Simulation summary

With GLLB-SC, we obtain for TlBiSe2 (space group R-3m) a m_h* (harmonic average over directions) of 0.199 mₑ. With DFT (r2SCAN), we obtain for NbSi8Ti2V (space group Amm2) an electronic DOS in a window of about ±0.4 eV centered on the Fermi energy of 0.387 states/eV per atom.